First-principles data

At the DFT-r2SCAN level, LiNi6Ga6 (P6/mmm) shows a K$_0$ of 140 GPa. According to DFT-r2SCAN, cubic Laves phase Ni$_2$Hf has a K$_0$ of 195 GPa. According to r2SCAN+rVV10, Lu$_2$CCl$_2$ (R-3m, rhombohedral) has a K$_0$ of 46 GPa. According to DFT-r2SCAN, CuGaSnS4 (I-4) has a K$_0$ of 45 GPa. According to DFT-r2SCAN, ZnCu$_2$SiTe$_3$S (Cm, monoclinic) has a K$_0$ of 62 GPa. At the DFT-r2SCAN level, Lu$_7$Y$_8$CuO$_{32}$ (P1, triclinic) shows a K$_0$ of 149 GPa. At the DFT-r2SCAN level, Pd$_3$Co (Pnma, orthorhombic) shows a K$_0$ of 175 GPa. According to DFT-r2SCAN, Sc$_2$Zn$_2$O$_5$ (R3m, rhombohedral) has a K$_0$ of 161 GPa.